Computed values

crystalline IrV–a-HfSiO$_{4}$ interface, with 2 O/nm² at the interface by r²SCAN (remark: a learned potential made the glass; this method failed its lab check) -> WF_eff 4.754 eV
VB (111)–Fe (110) interface by r2SCAN+rVV10 -> work of separation 4.85 J/m², metal–substrate work of adhesion W$_{a}$ (not exceeding 2σ_metal) 4.85 J/m², wetting angle θ 45 °, vertical distance across the interface 1.64 Å
SnS on PtTe2 by r2SCAN+rVV10 -> interface binding energy 20.40 meV/Å², d$_{interlayer}$ 3.388 Å, potential step due to the interface dipole -0.133 eV
In0.3125Al0.6875As/In0.8125Ga0.1875P on InP(110) by HSE06 with spin–orbit coupling -> band offset CBM(second layer) − CBM(first layer) -0.430 eV, band offset VBM(first layer) − VBM(second layer) 0.107 eV, computed bandgap of the first layer 1.633 eV, computed bandgap of the second layer 1.310 eV
β-Al0.75In0.5Ga0.75O3/β-Ga2O3 on β-Al0.75In0.5Ga0.75O3(−201) by a dielectric-dependent hybrid with spin–orbit coupling -> band offset CBM(second layer) − CBM(first layer) -0.372 eV, computed bandgap of the first layer 4.957 eV, computed bandgap of the second layer 4.779 eV
P-6m2 MoP(10-10) on Fm-3m NiSi2(111) by r2SCAN+rVV10 -> work of separation 1.86 J/m², smallest cross-interface atomic separation 2.23 Å, ΔΦ (film relative to the substrate) 0.78 eV
Pnnm InS (100)/Cc Cu$_{2}$SiSe$_{3}$ (010) heterojunction by r2SCAN+rVV10 with HSE06 band edges -> band offset VBM(film) − VBM(substrate) -1.36 eV, band offset CBM(film) − CBM(substrate) -0.89 eV
I4/mcm CuAl$_{2}$ (110) deposited on R$\bar{3}$m GaGeTe (0001) by r2SCAN+rVV10 with HSE06 band edges (remark: this method failed a lab check: a barrier's change between two metals on one substrate) -> Schottky barrier height for electrons 0.24 eV, Schottky barrier height for holes 0.56 eV